With GGA-PBEsol, we obtain for FeTi₂Si₂ [Immm, orthorhombic] a compression modulus of 182 GPa.
Calculations on CdTiO3 [Pnma] (-1.6% uniaxial strain along [001]) with r²SCAN yield a photon energy at which the absorption coefficient reaches 10 μm⁻¹ of 3.043 eV, a reflectivity at 589 nm of 21.46 %, an optical constant n at 589 nm of 2.726, an extinction coefficient k at 589 nm of 0.000, an optical constant n at 193 nm of 1.841 and an extinction coefficient k at 193 nm of 1.134.
Calculations on C₄H₅N₃Se₅ [P1̄, triclinic] with vdW-DF-C09 (remark: doubtful: it includes the strain energy of another functional's geometry) yield an E_form of 0.17 eV/atom.
With GGA-PBEsol, we obtain for Ge₂Te [C2/m, monoclinic] a computed E_gap of 0.00 eV.
With GGA-PBEsol, we obtain for Ti₂N₂Se [P6₃/mmc, hexagonal] (at the lattice parameters of Hf₂N₂Se) a compression modulus of 64 GPa.
With r²SCAN, we obtain for RbTlHg₂Sb₂ [P3̄m1, trigonal] a C44 of 11.56 GPa, a ν_VRH of 0.288, a longitudinal sound speed in the polycrystalline material of 2.403 km s⁻¹, a transverse elastic wave velocity in the polycrystal of 1.311 km s⁻¹ and a θD from elastic constants of 133.3 K.
With SOGGA11, we obtain for Nb₂CoAl₃ [Cmmm, orthorhombic] an E_form of -0.31 eV/atom.
With r²SCAN, we obtain for ordered Ba₀.₂₅Ca₀.₇₅GeO₃ [Pm, monoclinic] (under biaxial strain of -1.2% in the (100) plane) a computed minimum direct band gap of 2.015 eV.